{"formula": "1T-vanadium(IV) sulfide", "xc": "TM", "electronic density of states near the Fermi level (within about 0.4 eV) [states/eV per atom]": 0.571, "spin polarization ratio near the Fermi energy [%]": 30.61, "highest spin moment of any atom [μB]": 0.821}
{"formula": "Sc2AgGa", "sg": "Fm-3m", "case": "neutral Sc vacancy, 32-atom cell", "xc": "HSE06", "electronic density of states near the Fermi level (within about 0.4 eV) [states/eV per atom]": 0.452}
{"formula": "ZrCo2Zn", "sg": "P4/mmm", "case": "Mg substituting for Zn, 1 in 8", "xc": "HISS", "electronic density of states near the Fermi level (within about 0.4 eV) [states/eV per atom]": 0.168}
{"formula": "orthorhombic YRhGa", "sg": "Pnma", "xc": "LDA", "electronic density of states near the Fermi level (within about 0.4 eV) [states/eV per atom]": 0.613}
{"formula": "tetragonal CrCoAl5", "sg": "P4/mmm", "xc": "MVS", "electronic density of states near the Fermi level (within about 0.4 eV) [states/eV per atom]": 0.332, "spin polarization ratio near the Fermi energy [%]": -2.03, "highest spin moment of any atom [μB]": 3.389}
{"formula": "hexagonal Zr3AlN2", "sg": "P63/mmc", "case": "Hf_Zr center (6-fold site), 1 in every 24 substituted", "xc": "r2SCAN+SOC", "electronic density of states near the Fermi level (within about 0.4 eV) [states/eV per atom]": 0.410}
{"formula": "tetragonal MgMnPd14", "sg": "P4/mmm", "case": "V_Pd[0] center (site 4 of 5), 32-atom supercell", "xc": "r²SCAN", "electronic density of states near the Fermi level (within about 0.4 eV) [states/eV per atom]": 1.074, "spin polarization ratio near the Fermi energy [%]": -10.15, "highest spin moment of any atom [μB]": 4.299}
{"formula": "A15 Ti3Pt", "case": "Ir_Pt center, 25% Ir substitution", "xc": "optB88-vdW", "electronic density of states near the Fermi level (within about 0.4 eV) [states/eV per atom]": 1.294}
{"formula": "rhombohedral HfInSe2", "sg": "R3m", "xc": "AM05", "electronic density of states near the Fermi level (within about 0.4 eV) [states/eV per atom]": 0.397}
{"formula": "Hf4Ti2Si3Ge", "sg": "Cm", "xc": "HSE06", "electronic density of states near the Fermi level (within about 0.4 eV) [states/eV per atom]": 0.444, "formation energy referenced to the C2/m phases of Hf2TiSi2 and Hf2TiGe2 [meV atom⁻¹]": 12.93}
{"formula": "orthorhombic Nb3Mo2Ru", "sg": "Cmmm", "xc": "r²SCAN", "electronic density of states near the Fermi level (within about 0.4 eV) [states/eV per atom]": 0.541}
{"formula": "hexagonal Zr5Pb3As", "sg": "P63/mcm", "case": "Pb_Zr[0] center (7-fold site), 36-atom supercell", "xc": "r²SCAN", "electronic density of states near the Fermi level (within about 0.4 eV) [states/eV per atom]": 0.503}
{"formula": "Pt3Pd13", "sg": "Amm2", "case": "Zn substituting for Pd (site 2 of 7), 1 in 26", "xc": "r²SCAN", "electronic density of states near the Fermi level (within about 0.4 eV) [states/eV per atom]": 1.473}
{"formula": "trigonal Co7Cu3", "sg": "P3m1", "xc": "OFR2", "electronic density of states near the Fermi level (within about 0.4 eV) [states/eV per atom]": 0.751, "spin polarization ratio near the Fermi energy [%]": -54.69, "highest spin moment of any atom [μB]": 1.674}
{"formula": "A15 Nb3Ir", "case": "Pb_Nb center, 1 in every 24 substituted", "xc": "r2SCAN-L", "electronic density of states near the Fermi level (within about 0.4 eV) [states/eV per atom]": 0.734}
{"formula": "orthorhombic Zr4TiZn", "sg": "Cmmm", "case": "Ti_Zn[0] center, 36-atom supercell", "xc": "r²SCAN", "electronic density of states near the Fermi level (within about 0.4 eV) [states/eV per atom]": 1.206}
{"formula": "hexagonal CaPt4Ga6", "sg": "P-6m2", "xc": "r2SCAN+rVV10", "electronic density of states near the Fermi level (within about 0.4 eV) [states/eV per atom]": 0.354}
{"formula": "trigonal Ru7Ir5", "sg": "P3m1", "case": "Ni_Ru center (site 3 of 7), 4.76% Ni substitution", "xc": "GGA-PBEsol", "electronic density of states near the Fermi level (within about 0.4 eV) [states/eV per atom]": 0.889}
{"formula": "trigonal Nb5MoN6", "sg": "P-31m", "xc": "GGA-PBEsol", "electronic density of states near the Fermi level (within about 0.4 eV) [states/eV per atom]": 0.336, "Voigt–Reuss–Hill shear modulus [GPa]": 208.4, "E_VRH [GPa]": 519.0, "highest Gamma-point phonon wavenumber of the calculated cell [cm⁻¹]": 589.7, "formation energy referenced to the P63/mmc phases of MoN and NbN [meV atom⁻¹]": -12.41, "Poisson's ratio from the Hill-averaged bulk and shear moduli": 0.245}
{"formula": "In5Se6", "sg": "C2/m", "case": "Cl substituting for Se (site 2 of 2), 5.56% Cl", "xc": "GGA-PBEsol", "electronic density of states near the Fermi level (within about 0.4 eV) [states/eV per atom]": 0.244}
{"formula": "triclinic Y4Ni2InSn4", "sg": "P-1", "xc": "r2SCAN+rVV10", "electronic density of states near the Fermi level (within about 0.4 eV) [states/eV per atom]": 0.434}
{"formula": "trigonal Fe2Te", "sg": "P-3m1", "xc": "BEEF-vdW", "electronic density of states near the Fermi level (within about 0.4 eV) [states/eV per atom]": 0.920, "spin polarization ratio near the Fermi energy [%]": -30.06, "highest spin moment of any atom [μB]": 2.510}
{"formula": "Y2AgGa9", "sg": "P4/mmm", "xc": "GGA-PBEsol", "electronic density of states near the Fermi level (within about 0.4 eV) [states/eV per atom]": 0.308}
{"formula": "D019 WCo3", "case": "Y_W center, 1 in every 6 substituted", "xc": "GGA-PBEsol", "electronic density of states near the Fermi level (within about 0.4 eV) [states/eV per atom]": 0.967, "highest spin moment of any atom [μB]": 0.000}